Simulation summary

aqueous oxidation of the Si-C bond of SiF3-CH3 (a cluster model of a low-k organosilicate) by peracetic acid, 3 additional explicit water molecules, 1 M etchant, stepwise oxidation, alternative to the lowest pathway found by r2SCAN-D4/SMD//B3LYP-D4 (remark: this method missed its lab check) -> Gibbs energy barrier at 25 °C (largest rise from the reactants or any minimum reached first) 67.1 kJ/mol
interstitial Mo in amorphous W39Si23N38, optimized from starting points in the largest free-volume pockets, avg. over sites by r2SCAN meta-GGA (remark: a learned potential made the glass) -> Bader charge of Mo (at the easiest hop's saddle) 0.89 e, Bader volume of Mo (at the easiest hop's saddle) 15.1 Å³, magnetic moment of Mo (at the easiest hop's saddle) 0.0 μB, distance from Mo to its nearest atom (at the easiest hop's saddle) 2.06 Å
perovskite SrHfO3 with 2 Ta for Hf and 1 Sr vacancy in 8 formula units, lowest arrangement found, stress-free, space group P1, pseudocubic axes a ≤ b ≤ c by r2SCAN+rVV10 (remark: not checked against measurements; the cell is polar, so this may be a frozen ferroelectric's response; includes local shifts around the defects) -> ionic polarization from formal charges 2.8 μC/cm²
surface decomposition of CHCC* to CCC* + H* on the Si termination of NbSi2(10-12) by r2SCAN+rVV10//rev-vdW-DF2 (remark: the same calculation in rev-vdW-DF2 missed its lab check; the surface itself rearranges) -> activation barrier from the adsorbed reactant 1.25 eV
gas-phase reaction ZrCpMe3 → ZrCpMe2 + Me by a collision-limit estimate on r2SCAN-D4//PBE0-D3(BJ) (remark: not checked against measurements) -> log10 of an upper bound on the high-pressure rate constant in s⁻¹ (200 °C) -13.1, log10 of an upper bound on the high-pressure rate constant in s⁻¹ (300 °C) -7.7, log10 of an upper bound on the high-pressure rate constant in s⁻¹ (400 °C) -4.0
the gas-phase dissociative ionization e⁻ + SiF3O → SiOF2 + F⁺ + 2 e⁻ by ωB97M-V//ωB97X-D3(BJ) (remark: not checked against measurements) -> thermochemical threshold energy at 0 K 21.63 eV
gallium zinc oxide (amorphous, 2 Ga per 1 Zn), O atom (bonded to 2 Ga and 2 Zn; 3.95 Å from the defect) at interstitial H (charge -1; as a hydroxyl; nearest metals Ga at 2.4 Å, Ga at 2.4 Å, Ga at 2.5 Å, Ga at 2.5 Å and Ga at 2.6 Å) by r2SCAN meta-GGA (remark: not checked against measurements; a learned potential made the glass; metals trap two of the electrons, and in HSE06 such forms are almost never as stable as charge +1; without the cell's charged background, about 0.2 eV higher per unit of positive charge; with the core hole its sign may differ) -> initial-state O 1s binding-energy shift (relative to its element's mean in the defect-free film) 0.06 eV, initial-state O 1s binding-energy shift (relative to the same atom without the defect) -0.64 eV
β-Ga2O3 (C2/m), Mg atom occupying a Ga lattice site (Mg_{Ga}), lowest-energy configuration for each charge state by HSE06 hybrid DFT (remark: the supercell may bias an open shell's anisotropy; not checked against measurements) -> lowest principal value of the elastic dipole (positive if it expands the crystal) (charge 0) 3.1 eV, middle principal value of the elastic dipole (positive if it expands the crystal) (charge 0) 5.0 eV, highest principal value of the elastic dipole (positive if it expands the crystal) (charge 0) 6.0 eV
HfN (Fm-3m) by r2SCAN meta-GGA -> lattice constant a 4.523 Å; vs experimental value: a = 4.52 Å (fcc)
hydroxylated monoclinic-phase HfO2 (-111), OH site density 2.3 per nm² terminal plus 2.3 per nm² bridging, reaction O-H* + Si(OEt)4 → O-Si(OEt)3* + EtOH (first ligand exchange), in-plane supercell area 1.31 nm² by r2SCAN+rVV10 (remark: not checked against measurements) -> adsorption energy before reaction (negative if bound) -2.61 eV, reaction energy (from the separated reactants to the separated products) -1.67 eV, reaction energy (from the separated reactants to the separated products, at the best site found) -2.29 eV, reaction energy (from the separated reactants to the adsorbed products, before desorption) -2.57 eV, desorption energy of the gaseous product 0.91 eV
gas-phase dissociative electron attachment e⁻ + Ni(CO)3(NMe3) → Ni(CO)3⁻ + NMe3 by ωB97M-V//ωB97X-D3(BJ) (remark: not checked against measurements) -> thermochemical threshold energy at 0 K -0.20 eV
gaseous SnCl3(OCH2CF3), name: trichloro(2,2,2-trifluoroethoxo)tin by binary-encounter-Bethe (BEB) theory on Hartree-Fock orbitals with an ωB97M-V threshold (remark: not checked against measurements) -> peak total electron-impact ionization cross section 18.8 Å², electron energy at the peak of the ionization cross section 86 eV
the gas-phase dissociation Al(SiH3)Cl2 → AlCl2 + SiH3 by B2GP-PLYP-D3(BJ)//ωB97X-D3(BJ) (remark: not checked against measurements) -> bond dissociation energy at 0 K 2.97 eV
gaseous MoI2, name: molybdenum diiodide by ωB97M-V//ωB97X-D3(BJ) (remark: not checked against measurements) -> vertical ionization energy 8.36 eV, adiabatic ionization energy 8.31 eV, adiabatic electron affinity 2.91 eV
vacuum-separated Hf0.5Zr0.5O2 (011) slab containing 8 cation layers and constructed from the monoclinic structure (space group P21/c), alternating Hf/Zr planes, under +1.5% in-plane biaxial strain, no adsorbates by r2SCAN+rVV10 (remark: not checked against measurements) -> in-plane stress along the cell's 5.18 Å edge (of the equally strained bulk crystal, positive if tensile) 4.60 GPa, in-plane stress perpendicular to the cell's 5.18 Å edge (of the equally strained bulk crystal, positive if tensile) 4.57 GPa, in-plane shear stress magnitude along the cell's 5.18 Å edge (of the equally strained bulk crystal) 0.61 GPa, surface stress along the cell's 5.18 Å edge (positive if tensile) -2.56 N/m, surface stress perpendicular to the cell's 5.18 Å edge (positive if tensile) 1.23 N/m, magnitude of the shear surface stress along the cell's 5.18 Å edge 0.32 N/m
adsorbed GaCl3 on β-Si3N4(0001) with surface densities of 6.0 nm⁻² NH2 and 6.0 nm⁻² NH, intact molecule, surface coverage 0.67 nm^-2 by r2SCAN+rVV10 -> shortest bond from adsorbate Ga to surface N 1.97 Å, shortest hydrogen bond (N-H···Cl, from the surface's H to the acceptor) 2.60 Å, largest change in Ga-Cl bond length on adsorption 0.074 Å
a-In-Ga-Zn-O (In:Ga:Zn = 5:1:6) containing an H_i defect, simulation cell of 162 atoms, sample ID 7, Fermi level at the conduction band bottom, energies vs. ½H2 by HSE06 (relaxed in HSE06) (remark: a learned potential made the glass; not checked against measurements) -> formation energy at the most stable site (charge +1) -1.24 eV, formation energy at the most stable site (charge -1, counting only the hydride at -1) 0.75 eV
gas-phase reaction Mn(guan)2 → Mn(guan) + guan, guan: N,N'-diisopropyl-2-dimethylamidoguanidinato by ωB97M(2)//PBE0-D3(BJ) (remark: not checked against measurements) -> bond dissociation enthalpy at 298 K 386.0 kJ/mol
half-monolayer (2×1) phase of O in triply coordinated sites on Mo(110), F atom (bonded to 3 Mo of the surface) of the adsorbed product of the step WF6 → WF5* + F*, θ = 0.89 nm⁻² by r2SCAN+rVV10 (remark: the product may have lower forms) -> shortest bond length F-Mo (to the surface) 2.11 Å, longest bond length F-Mo (to the surface) 2.29 Å, height above the adsorbate-free surface's top heavy atom 0.3 Å
Hf0.5Zr0.5O2:Sn (Pca2₁, Sn on 18.8% of cation sites), no applied stress, one SQS realization with cell contents Hf13Zr13Sn6O64 by r2SCAN+rVV10 -> volume per cation site 33.65 Å³, mean polar displacement of the anions from their fluorite sites 0.254 Å
Ru (P6_3/mmc), free-standing (10-10) slab, 0.7 nm thick,, 6-atomic-layer film at 300 K, current flow parallel to [1-210], two Ru-terminated surfaces with a first interlayer distance of 0.78 Å as cleaved, 8.7 ordered Cl adatoms per nm² on the upper one, from atomic-sphere projection weights by r2SCAN meta-GGA (remark: magnetic here, unlike the bulk, perhaps spuriously; functionals differ widely on its moments; the adsorbed atoms are so close that they probably repel and overlap) -> share of the ballistic conductance (layer 6 from the top) 16.9 %
Ge-Ge bond cleavage by F⁻ in the germanium cluster model GeH2(OH)-GeH3 in water, 3 extra explicit H2O, [etchant] = 1 M, associative pathway by ωB97M-V/C-PCM//B3LYP-D4 (remark: this method missed its lab check; the change with temperature is unreliable; ωB97M-V's barriers for Ge and SiGe are far above those from measured etch rates) -> log10 of the Eyring rate per bond in s⁻¹ (80 °C, 1 mol/L of etchant) -4.4
La-doped antipolar orthorhombic Pbca Hf0.5Zr0.5O2 with 6.25% La on the cation sites and 1.56% charge-compensating O vacancies on the O sites, coherent with the (111) plane of the polar phase at +2% biaxial strain, in its own most stable orientation, one SQS supercell (Hf15Zr15La2O63) by r2SCAN+rVV10 (remark: not checked against measurements) -> shortest edge of the pseudocubic cell 5.088 Å, middle edge of the pseudocubic cell 5.142 Å, longest edge of the pseudocubic cell 5.309 Å
gallium zinc oxide (amorphous, 1 Ga per 2 Zn), O atom (neighbours Ga at 1.86 Å (which has 4 O), Ga at 1.91 Å (4 O), Zn at 2.05 Å (4 O), Zn at 2.05 Å (4 O); 3.43 Å from the defect) at an O vacancy (charge +2; the missing O was bonded to 1 Ga and 2 Zn; nearest metals Zn at 2.5 Å, Zn at 2.5 Å, Ga at 2.9 Å, Ga at 3.1 Å and Ga at 3.4 Å) by LAK ΔSCF on r2SCAN geometries (remark: not checked against measurements; a learned potential made the glass; includes a lasting rearrangement of the glass; without the cell's charged background, about 0.2 eV higher per unit of positive charge) -> core-level O 1s binding-energy shift (relative to its element's mean in the defect-free film) 0.69 eV